1. α-GaN, H interstitial defect adjacent to Mn incorporated on the Ga sublattice, charge q = +1, electron spin 2, symmetry ≈ Cs: HSE06 integrated spin density summed over all Ga sites 0.08 electrons, integrated spin density summed over all H sites 0.08 electrons, integrated spin density summed over all Mn sites 3.71 electrons, integrated spin density summed over all N sites 0.13 electrons
2. bixbyite In2O3 (No. 206), O interstitial adjacent to Ga incorporated on the In sublattice, +1 charge state, spin-1/2, at the In site with 6 O neighbors at an average distance of 2.19 Å, near-C1 symmetry: DD-PBE0 on HSE06 geometries integrated spin density summed over all Ga sites -0.01 electrons, integrated spin density summed over all In sites 0.00 electrons, integrated spin density summed over all O sites 1.00 electrons
3. indium gallium zinc oxide (InGaZnO4) (No. 10), Zn-on-Ga antisite defect adjacent to Sn incorporated on the Ga sublattice, row-wise ordering of Ga and Zn, pseudo-C1 defect with charge q = +1 and electron spin S = 1/2: HSE06 integrated spin density summed over all Ga sites -0.01 electrons, integrated spin density summed over all In sites 0.00 electrons, integrated spin density summed over all O sites 1.00 electrons, integrated spin density summed over all Sn sites 0.00 electrons, integrated spin density summed over all Zn sites 0.01 electrons
4. β-Ga2O3, Zn incorporated on the Ga sublattice adjacent to Hf incorporated on the Ga sublattice, q = +1, S = 1/2, 4-fold and 6-fold coordinated Ga sites with mean O–Ga distances of 1.84 and 2.00 Å, approximate C1 symmetry: HSE06 integrated spin density summed over all Ga sites -0.02 electrons, integrated spin density summed over all Hf sites 0.00 electrons, integrated spin density summed over all O sites 1.02 electrons, integrated spin density summed over all Zn sites 0.00 electrons
5. cubic GaP, vacant Ga site adjacent to O incorporated on the P sublattice, charge state -1, total spin 1/2, approximate point group C1: r²SCAN on HSE06 geometries integrated spin density summed over all Ga sites 0.10 electrons, integrated spin density summed over all O sites 0.00 electrons, integrated spin density summed over all P sites 0.90 electrons